compound, system, theory, remark, bond length d(F-Mo) [Å], F(adsorbate)-Ga(surface) bond distance [Å], z − z(top heavy atom of the adsorbate-free surface) [Å]
GaN(0001) with 0.75 ML OH and 0.25 ML H₂O together capping every top Ga atom, "F atom (in F6Mo; bonded to Mo, and to Ga of the surface; one of 2 alike) of reacted MoF6 (turned into F6MoO (with O from the slab, on Ga)), coverage 0.95 per nm²", r²SCAN+rVV10, "the slab has an unscreened polarization field; the surface is metastable, as it has a lower form; other products may be lower", 2.16, 2.00, -0.2